DFT results

r2SCAN+rVV10 gives the reaction Ge-Se + HF → Ge-F + H-Se of one molecule with one Ge-Se bond in GeSe2 (amorphous) (at one 2.44 Å bond picked for a low transition state, with the attacked Ge bonded to 2 Se, and the leaving Se to 2 Ge at an angle of 94° to the bond) (remark: a learned potential made the glass) a zero-point correction to the energy of the molecule beside the bond before it reacts (relative to the free gas and the empty glass) of 0.04 eV. r2SCAN+rVV10 gives the reaction Sr-O + NH3 → Sr-NH2 + H-O of one molecule with one Sr-O bond in SrTiO3 (amorphous) (at one 2.5 Å bond picked as typical, with the attacked Sr bonded to 8 O, and the leaving O to 1 Ti and 4 Sr at angles of 87°, 95°, 104° and 105° to the bond) (remark: a learned potential made the glass; other bonds change too) a zero-point correction to the energy of the molecule beside the bond before it reacts (relative to the free gas and the empty glass) of 0.14 eV. r2SCAN+rVV10 predicts that the reaction Ta-N + NH3 → Ta-NH2 + H-N of one molecule with one Ta-N bond in amorphous Ta3N5 (at one 2.06 Å bond picked as typical, with the attacked Ta bonded to 5 N, and the leaving N to 4 Ta at angles of 100°, 112° and 134° to the bond) (remark: a learned potential made the glass; other bonds change too) has a zero-point correction to the energy of the molecule beside the bond before it reacts (relative to the free gas and the empty glass) of 0.15 eV. r2SCAN+rVV10 gives the reaction Al-O + HF → Al-F + H-O of one molecule with one Al-O bond in MgAl2O4 (amorphous) (at one 1.76 Å bond picked for a low transition state, with the attacked Al bonded to 4 O, and the leaving O to 2 Al and 1 Mg at angles of 109° and 151° to the bond) (remark: a learned potential made the glass; other bonds change too) a zero-point correction to the energy of the molecule beside the bond before it reacts (relative to the free gas and the empty glass) of 0.06 eV. r2SCAN+rVV10 gives the reaction Si-O + CH3OH → Si-OCH3 + H-O of one molecule with one Si-O bond in amorphous SiO2 with one OH group per six Si atoms (Si36O75H6 model) (at one 1.63 Å bond picked for a low transition state, with the attacked Si bonded to 4 O, and the leaving O to 2 Si at an angle of 138° to the bond) (remark: the glass is a bond-switching model) a zero-point correction to the energy of the molecule beside the bond before it reacts (relative to the free gas and the empty glass) of 0.09 eV, a zero-point correction to the transition-state energy (relative to the free gas and the empty glass) of -0.04 eV and a zero-point correction to the reaction energy (from the free gas and the empty glass) of 0.06 eV.